First-principles data

We ran r2SCAN+U on Li2NiBr4 [Cmmm] and found that its theoretical energy band gap is 2.7 eV.

We ran hybrid DFT (HSE06) on CsKIn2I8 [R-3] and found that its theoretical energy band gap is 3.5 eV.